{"formula": "α-quartz silicon dioxide", "sg": "P3₂21, trigonal", "case": "substitutional B impurity at the Si site neighboring a substitutional B impurity at the Si site, charge -1, spin 1/2, about C1 symmetry, nucleus: O with 1 B at 1.44 Å and 1 Si at 1.60 Å, 2.39 Å from the atom with the most spin", "xc": "r2SCAN on HSE06 geometries", "remark": "in a test radical the isotropic part was over 25% off the all-electron value", "isotropic ¹⁷O hyperfine coupling a [MHz]": -17.2, "axial ¹⁷O hyperfine coupling b (A∥ = a + 2b) [MHz]": -7.92}
{"formula": "monoclinic hafnia", "case": "native O interstitial neighboring a substitutional Si impurity at the Hf site, charge +1, spin 1/2, about C1 symmetry, nucleus: O with 1 O at 1.32 Å and 2 Hf at 2.20 to 2.53 Å, 1.32 Å from the atom with the most spin", "xc": "DD-PBE0 on HSE06 geometries", "isotropic ¹⁷O hyperfine coupling a [MHz]": -25.9, "axial ¹⁷O hyperfine coupling b (A∥ = a + 2b) [MHz]": -60.6, "quadrupole coupling eQVzz/h of ¹⁷O [MHz]": -15.1, "net spin on the atom (in its Voronoi cell) [electrons]": 0.335}
{"formula": "monoclinic ZrO2", "sg": "P21/c", "case": "La on Zr's site, charge 0, spin 1/2, about C1 symmetry, nucleus: O with 1 O at 2.10 Å and 4 Zr at 2.21 to 2.47 Å, 2.1 Å from the atom with the most spin", "xc": "hybrid DFT (HSE06)", "remark": "a lower, rearranged state exists", "isotropic ¹⁷O hyperfine coupling a [MHz]": -73.3, "axial ¹⁷O hyperfine coupling b (A∥ = a + 2b) [MHz]": -73.8, "quadrupole coupling eQVzz/h of ¹⁷O [MHz]": -7.25, "field-gradient asymmetry η": 0.04, "net spin on the atom (in its Voronoi cell) [electrons]": 0.457, "net s spin on the atom (in its PAW sphere) [electrons]": 0.012}
{"formula": "wurtzite ZnO", "sg": "P63mc", "case": "vacancy of Zn next to interstitial H, charge +1, spin 1, about Cs symmetry, nucleus: O with 4 Zn at 1.95 to 1.99 Å, 3.04 Å from the atom with the most spin, mean of 2 alike", "xc": "DD-PBE0 on HSE06 geometries", "isotropic ¹⁷O hyperfine coupling a [MHz]": -1.67, "axial ¹⁷O hyperfine coupling b (A∥ = a + 2b) [MHz]": -3.15, "quadrupole coupling eQVzz/h of ¹⁷O [MHz]": -0.71, "net spin on the atom (in its Voronoi cell) [electrons]": 0.034}
{"formula": "α-aluminum oxide", "sg": "R3̄c, rhombohedral", "case": "H at an interstitial site neighboring a substitutional C impurity at the O site, charge 0, spin 1/2, about C1 symmetry, nucleus: O with 4 Al at 1.84 to 2.04 Å, 2.59 Å from the atom with the most spin", "xc": "DD-PBE0 on HSE06 geometries", "isotropic ¹⁷O hyperfine coupling a [MHz]": -24.9, "axial ¹⁷O hyperfine coupling b (A∥ = a + 2b) [MHz]": -6.79, "quadrupole coupling eQVzz/h of ¹⁷O [MHz]": 2.14, "net spin on the atom (in its Voronoi cell) [electrons]": 0.040}
{"formula": "beta-gallium(III) oxide", "sg": "C2/m, monoclinic", "case": "native Ga interstitial, charge +2, spin 1/2, about Cs symmetry, nucleus: O with 3 Ga at 1.82 to 1.84 Å, 1.82 Å from the atom with the most spin", "xc": "PBEsol on HSE06 geometries", "remark": "this charge is never the stable one", "isotropic ¹⁷O hyperfine coupling a [MHz]": -79.0, "axial ¹⁷O hyperfine coupling b (A∥ = a + 2b) [MHz]": -6.42, "quadrupole coupling eQVzz/h of ¹⁷O [MHz]": 6.16, "net spin on the atom (in its Voronoi cell) [electrons]": 0.050}
{"formula": "ordered Hf₀.₅Zr₀.₅O₂", "sg": "Pc, monoclinic", "case": "substitutional Cu impurity at the Hf site, polar orthorhombic phase, Hf and Zr in alternate (001) planes, charge -2, spin 1/2, about C1 symmetry, nucleus: O with 1 Cu at 1.99 Å, 1 Hf at 2.08 Å and 1 Zr at 2.09 Å, 1.99 Å from the atom with the most spin, mean of 2 alike", "xc": "DD-PBE0 on HSE06 geometries", "isotropic ¹⁷O hyperfine coupling a [MHz]": -39.6, "axial ¹⁷O hyperfine coupling b (A∥ = a + 2b) [MHz]": -11.4, "net spin on the atom (in its Voronoi cell) [electrons]": 0.065}
{"formula": "cubic indium(III) oxide", "case": "In vacancy, charge +1, spin 1, on the In site with 6 O at a mean 2.19 Å, about C1 symmetry, nucleus: O with 3 In at 2.07 to 2.13 Å, 2.98 Å from the atom with the most spin", "xc": "PBEsol on HSE06 geometries", "remark": "a lower, rearranged state exists; the state is in doubt", "isotropic ¹⁷O hyperfine coupling a [MHz]": -3.86, "axial ¹⁷O hyperfine coupling b (A∥ = a + 2b) [MHz]": -9.38, "quadrupole coupling eQVzz/h of ¹⁷O [MHz]": 3.67, "net spin on the atom (in its Voronoi cell) [electrons]": 0.132}
{"formula": "cubic yttria", "case": "O vacancy, charge +1, spin 1/2, about C1 symmetry, nucleus: O with 4 Y at 2.21 to 2.37 Å, 2.21 Å from the atom with the most spin", "xc": "DD-PBE0 on HSE06 geometries", "isotropic ¹⁷O hyperfine coupling a [MHz]": -11.5, "axial ¹⁷O hyperfine coupling b (A∥ = a + 2b) [MHz]": -3.07, "quadrupole coupling eQVzz/h of ¹⁷O [MHz]": 0.85, "net spin on the atom (in its Voronoi cell) [electrons]": 0.049}
{"formula": "IGZO", "sg": "P2/m, monoclinic", "case": "substitutional N impurity at the O site neighboring a substitutional Li impurity at the Zn site, Ga and Zn ordered in rows, charge -1, spin 1/2, on the O site with 2 Ga and 2 Zn at a mean 2.03 Å, about Cs symmetry, nucleus: O with 1 Ga at 2.00 Å and 3 In at 2.19 to 2.21 Å, 2.79 Å from the atom with the most spin, mean of 2 alike", "xc": "PBEsol on HSE06 geometries", "isotropic ¹⁷O hyperfine coupling a [MHz]": -5.47, "axial ¹⁷O hyperfine coupling b (A∥ = a + 2b) [MHz]": -5.12, "quadrupole coupling eQVzz/h of ¹⁷O [MHz]": -1.02, "net spin on the atom (in its Voronoi cell) [electrons]": 0.029}
{"formula": "sinoite (disilicon dinitride oxide)", "case": "H at an interstitial site neighboring a N vacancy, charge -1, spin 1/2, about C1 symmetry, nucleus: O with 2 Si at 1.62 to 1.66 Å, 1.66 Å from the atom with the most spin", "xc": "DD-PBE0 on HSE06 geometries", "remark": "this charge is never the stable one", "isotropic ¹⁷O hyperfine coupling a [MHz]": -9.64, "axial ¹⁷O hyperfine coupling b (A∥ = a + 2b) [MHz]": -2.96, "quadrupole coupling eQVzz/h of ¹⁷O [MHz]": -4.45, "net spin on the atom (in its Voronoi cell) [electrons]": 0.019}